- As dangling bond (back-bonded to two Ga and one In) with added F near the Al2O3/In0.5Ga0.5As(110) interface, 0.6 Å into the In0.5Ga0.5As from interface 1, its upper (110) face against Al2O3: HISS (remark: one site in one model; shallow levels aren't counted; a lower structure may be missing; the passivant doesn't stay bonded at the defect; the defect moves or rebonds away from this site) stable charge state at the VBM of In0.5Ga0.5As 0.00 e, stable defect charge state at EF = EC of In0.5Ga0.5As -2 e